Computed values

With DFT-r2SCAN, we obtain for TaHfN₂ (#57) an average Bader charge of Hf of 1.95 e, an average Bader charge of Ta of 1.70 e and an average Bader charge of N of -1.83 e.
Calculations on Ga₄IrNi₃Y₂ (#115) with DFT-r2SCAN yield an average Bader charge of Y of 1.77 e, an average Bader charge of Ni of -0.68 e, an average Bader charge of Ir of -1.32 e and an average Bader charge of Ga of -0.05 e.
With DFT-r2SCAN, we obtain for Ga₆Y₅ (#65) an average Bader charge of Y of 1.58 e and an average Bader charge of Ga of -1.32 e.
Calculations on ZnSiTeO₆ (#163) with DFT-r2SCAN yield an average Bader charge of Zn of 1.47 e, an average Bader charge of Si of 3.32 e, an average Bader charge of Te of 3.46 e and an average Bader charge of O of -1.37 e.
With r2SCAN+rVV10, we obtain for GaAuSe₂ (#9) an average Bader charge of Au of 0.01 e, an average Bader charge of Ga of 1.06 e and an average Bader charge of Se of -0.53 e.
Calculations on VZrB₃ (#63) with DFT-r2SCAN yield an average Bader charge of Zr of 1.67 e, an average Bader charge of V of 1.10 e and an average Bader charge of B of -0.92 e.
Calculations on Cs2AgCaF6 (P4/mmm) with DFT-r2SCAN yield an average Bader charge of Cs of 0.91 e, an average Bader charge of Ag of 1.23 e, an average Bader charge of Ca of 1.67 e and an average Bader charge of F of -0.79 e.
Calculations on Al₂Ca₃Ge₂ (#12) with DFT-r2SCAN yield an average Bader charge of Ca of 1.36 e, an average Bader charge of Al of -0.25 e and an average Bader charge of Ge of -1.80 e.
With DFT-r2SCAN, we obtain for GaAu₅Mg₂ (#55) an average Bader charge of Mg of 1.64 e, an average Bader charge of Au of -0.79 e and an average Bader charge of Ga of 0.65 e.
With DFT-r2SCAN, we obtain for InNi₆Sc₁₂ (#204) an average Bader charge of Sc of 1.26 e, an average Bader charge of Ni of -1.92 e and an average Bader charge of In of -2.69 e.
With DFT-r2SCAN, we obtain for Al₂CuPt₂FeTi₂ (#115) an average Bader charge of Ti of 1.48 e, an average Bader charge of Fe of -0.51 e, an average Bader charge of Pt of -2.69 e, an average Bader charge of Cu of -0.59 e and an average Bader charge of Al of 1.76 e.
Calculations on PtNi₂ (#62) with DFT-r2SCAN yield an average Bader charge of Ni of 0.25 e and an average Bader charge of Pt of -0.50 e.